Task: estimate the GGA-PBEsol result for the band of the antisymmetric W-O stretch of O bonded to three W (the higher in wavenumber of 2 such; 8 modes per cell) on W(110), with half a layer of O in threefold hollows (2×1) (1.1 nm² supercell) (remark: not checked against measurements).
Answer: out-of-plane IR intensity per cell 0.9 km/mol

Task: estimate the GGA-PBEsol result for an isolated Sn adatom on Mo(110) (unreacted adsorbed state) (remark: the same calculation in r2SCAN+rVV10 missed its lab check; the program warned about an electronic state).
Answer: energy gain on adsorption of an isolated atom, E(slab) + E(free atom) − E(adatom/slab) 4.72 eV

Q: What does DD-r²SCAN give for Ni on Ga's site in wurtzite GaN (space group P63mc) (in its lowest form at each charge) (remark: not checked against measurements)?
A: The algebraically smallest eigenvalue of Pij, the elastic dipole tensor, in the -1 charge state with EF at the valence-band edge (positive if the crystal expands) is 0.9 eV, the intermediate principal value of the elastic dipole tensor (positive = expansive) for charge state -1, Fermi level at the VBM is 2.7 eV and the elastic dipole tensor, max. principal value (q = -1, EF at VBM, > 0 for expansion) is 3.5 eV.

Q: What does TASK on r²SCAN+rVV10 geometries give for the Pt(111)/w-Al₀.₆₇Sc₀.₃₃N(0001)/Pt(111) capacitor in short circuit (12 cation monolayers, chemically ordered with zigzag rows of the minor cation, single-domain state, abrupt contacts to fcc Pt strained onto the film) (remark: not checked against measurements)?
A: The normal component of the electric field within the film (negative if directed against the polarisation) is 1.3 MV/cm.

Task: estimate the r²SCAN+rVV10 result for the reaction B-O + NH3 → B-NH2 + H-O of one molecule with one B-O bond in Si₃₀B₈O₇₂ model of borosilicate glass with four B for every 15 Si (local environment of one typical 1.36 Å bond: 3 O around the attacked B, 1 B and 1 Si around the departing O, with a 143° bond angle at the latter) (remark: not checked against measurements; the glass is a bond-switching model).
Answer: initial-state energy (molecule next to the bond) referenced to the free gas and the bare glass -0.85 eV

Task: estimate the transition-state theory on ωB97M-V//r²SCAN+rVV10 result for the reaction C3H9Si* + H2 → C3H10Si + H* at a full inhibitor layer of (dimethylamino)trimethylsilane (bound by SiMe3(NMe2) + H* → SiC3H9* + C2H7N; 0.7 per nm²) on SiOCH, modeled as methylated amorphous SiO₂ with 2.8 Si-CH₃ and 1.4 OH per nm² (cell footprint 1.45 nm², gas pressure set to 10 Pa) (remark: r2SCAN+rVV10 missed its lab check on layers' densities and losses; one patch of a glass that a learned potential made; the slab may have a lower form).
Answer: log₁₀ of the net reaction rate per surface site (s⁻¹) at 150 °C, side reactions ignored -29.8, log₁₀ of the net reaction rate per surface site (s⁻¹) at 250 °C, side reactions ignored -23.6, log₁₀ of the net reaction rate per surface site (s⁻¹) at 350 °C, side reactions ignored -19.4 and log₁₀ of the net reaction rate per surface site (s⁻¹) at 450 °C, side reactions ignored -16.3

Task: estimate the LDA result for wz-ZnO with a cation-site Ca concentration of 8.33% (unstressed, one Zn₄₄Ca₄O₄₈ SQS, uniform polarity inversion across the flat-layer hexagonal state) (remark: the same calculation in r2SCAN+rVV10 missed its lab check; real films switch at far lower fields).
Answer: homogeneous-switching coercive field from the path's steepest slope, forward 17.1 MV/cm and intrinsic coercive field from the maximum slope of the switching path, backward 17.1 MV/cm

Q: What does harmonic transition-state theory on rev-vdW-DF2 give for the elementary step Mo(HBr)(NH₂)* → Mo(NH₂)* + HBr* on the Mo/N termination of β-Mo₂N(001) (remark: this method missed its lab check on barriers)?
A: The base-10 logarithm of the forward reaction rate constant in s⁻¹ at 200 °C is 8.0, the base-10 logarithm of the forward reaction rate constant in s⁻¹ at 300 °C is 8.9, the base-10 logarithm of the forward reaction rate constant in s⁻¹ at 400 °C is 9.5 and the log10(k_rev/s⁻¹) at 300 °C, per site at unit coverages is 9.9.

Task: estimate the r²SCAN+rVV10//rev-vdW-DF2 result for the reaction Al(N(CH3)2)(CH3O)* → Al(CH3O)* + N(CH3)2* on Al-terminated Al3Ta(110) (remark: this method puts whole depositions too far uphill).
Answer: reaction energy at infinite separation of the adsorbed species 0.57 eV

Q: What does LDA give for Si/Sn co-substituted ZrO₂ (monoclinic, P21/c) with cation fractions of 6.25% and 6.25%, respectively (fully relaxed, single Zr₂₈Si₂Sn₂O₆₄ SQS) (remark: not checked against measurements; a more distorted form of the stress-free monoclinic phase is lower)?
A: The mean high-frequency relative permittivity is 5.16.

Task: estimate the a collision-limit estimate on CCSD(T)//PBE0-D3(BJ) result for the gas-phase reaction SbMe2(iBu) → SbMe2 + iBu (remark: not checked against measurements).
Answer: log10 of an upper bound on the high-pressure rate constant in s⁻¹ at 200 °C -6.9, log10 of an upper bound on the high-pressure rate constant in s⁻¹ at 300 °C -2.2 and log10 of an upper bound on the high-pressure rate constant in s⁻¹ at 400 °C 1.0

Q: What does ωB97M(2) with measured sublimation enthalpies give for the reaction Ir(MeCp)(cod)(g) + 75/2 O3(g) → Ir(s) + 14 CO2(g) + 75/2 O2(g) + 19/2 H2O(g) (cod: 1,5-cyclooctadiene) (remark: the same calculation in ωB97M-V missed its lab check)?
A: The heat of reaction at 298 K (ΔH) is -149.95 eV.